According to r2SCAN, W migration by the interstitial mechanism in ZrN in Fm-3m (remark: not checked against measurements) has a migration barrier in all three dimensions of 1.71 eV and a dissolution energy of W at the rate-limiting saddle point (reference: bulk tungsten) of 12.43 eV.
According to r2SCAN, diffusion of the Al vacancy along the coincidence interface of NiAl(110) with Si-terminated 3C-SiC(111) (matched at 10:14 surface cells, rotated by 10.9°, SiC strained by 1.4% and -0.6%) (remark: this method missed its lab check; an idealized interface) has a diffusion barrier along [001] of 1.96 eV, a diffusion barrier along [1-10] of 1.79 eV, a minimum migration barrier over directions, relative to the bulk value of -0.20 eV and a migration barrier in the easiest direction minus the bulk's, plus the segregation energy of -0.76 eV.
According to RPBE on r2SCAN geometries, vacancy-mediated migration of Ru in TaN (tantalum(III) nitride) in P-6m2, #187 (on Ta's site, paired with a vacancy of Ta) (remark: not checked against measurements; activation energies built on it missed their lab check) has a migration barrier within the (001) plane of 3.59 eV, an upper-bound activation energy for migration in three dimensions of 4.43 eV and a peak energy of the highest impurity–vacancy exchange step, measured from the most strongly bound impurity–vacancy pair of 3.19 eV.
According to RPBE on r2SCAN geometries, V_Ta migration in Ta2C (ditantalum carbide) in P-3m1, #164 (self-diffusion) (remark: not checked against measurements; activation energies built on it missed their lab check) has a migration barrier within the (001) plane of 3.01 eV and an upper-bound activation energy for migration in three dimensions of 5.66 eV.
At the HSE06 on r2SCAN geometries level, vacancy-mediated migration of Mo in NbN (niobium(III) nitride) in P-6m2, #187 (on Nb's site, paired with a vacancy of Nb) (remark: not checked against measurements; a hybrid on so coarse a k-mesh is unreliable in a metal; activation energies built on it missed their lab check) shows a diffusion barrier along [001] of 3.34 eV.
At the optB86b-vdW on r2SCAN geometries level, Zr migration by the vacancy mechanism in ZrB2 in P6/mmm (self-diffusion) (remark: not checked against measurements; activation energies built on it missed their lab check) shows a migration barrier within the (001) plane of 6.06 eV and an upper-bound activation energy for migration in three dimensions of 8.27 eV.
At the r2SCAN level, the Al adatom on a CsCl-type RhAl(110) surface terminated by both Al and Rh atoms (ideal cut) (remark: this method missed its lab check on pure metals' adatoms; uses lower magnetic states in which it wasn't relaxed) shows a diffusion barrier E_m along [001] of 0.76 eV, a diffusion activation energy Q = E_f + E_m along [001], stoichiometric crystal at 300 °C of 1.57 eV, an energy barrier to migration at right angles to [001] of 0.79 eV and an Arrhenius activation energy for diffusion (formation + migration) at right angles to [001], stoichiometric material at 300 °C of 1.60 eV.
According to PBEsol, the Si adatom on a FeB-type TiSi(010) surface terminated by both Si and Ti atoms (ideal cut) (remark: the same calculation in r2SCAN missed its lab check on pure metals' adatoms; this ideal face wouldn't be stable in equilibrium) has a diffusion barrier E_m along [001] of 1.91 eV and an energy barrier to migration at right angles to [001] of 0.50 eV.
According to r2SCAN, substitutional Si on the Zr sublattice paired with a single Zr vacancy in ZrSi (zirconium monosilicide) in Cmcm, #63 (remark: this method missed its lab check on diffusion in compounds; a lower path may exist) has an a-axis diffusion barrier of 2.75 eV, a diffusion activation energy Q along the a axis, defect formation plus migration, stoichiometric composition at 300 °C of 8.07 eV, a migration energy along a, referenced to the lowest-energy metastable state on the migration path of 2.66 eV, a migration energy E_m (∥ b) of 3.28 eV, a b-axis diffusion activation energy, E_f + E_m, stoichiometric crystal at 300 °C of 8.59 eV and a b-direction migration barrier E_m (reference: lowest metastable intermediate on the path) of 3.19 eV.
According to r2SCAN, Ni migration by the vacancy mechanism in CuAl2 in I4/mcm (on Al's site, paired with a vacancy of Al) (remark: not checked against measurements; activation energies built on it missed their lab check) has a migration barrier within the (001) plane of 0.90 eV, an upper-bound activation energy for migration in three dimensions of 0.92 eV and a peak energy of the highest impurity–vacancy exchange step, measured from the most strongly bound impurity–vacancy pair of 0.90 eV.
According to PBEsol, Br migration by the interstitial mechanism in HfZrO4 in Pc (an ordered alloy, path: the lowest for long-range travel along one line, charge +1) (remark: not checked against measurements) has an E_mig of 0.89 eV.
According to r2SCAN, the Cu adatom on Al-terminated C2/m CuAl(11-1) (top atoms shifted to the lowest form found in the cut's own cell, cell with β = 125°) (remark: this method missed its lab check on pure metals' adatoms; its lowest form is Cu on Al's site plus Al adatom; a lower form of the defect may exist; this form of the face wouldn't be stable in equilibrium; the path runs obliquely to this direction) has a diffusion barrier E_m along [1-10] of 0.67 eV, a diffusion activation energy Q = E_f + E_m along [1-10], stoichiometric crystal at 300 °C of 1.17 eV, a migration barrier along [1-10] relative to the lowest metastable state on the path of 0.53 eV, an energy barrier to migration at right angles to [1-10] of 0.67 eV, an Arrhenius activation energy for diffusion (formation + migration) at right angles to [1-10], stoichiometric material at 300 °C of 1.17 eV and an E_TS − E(lowest metastable state) on the migration path across [1-10] of 0.53 eV.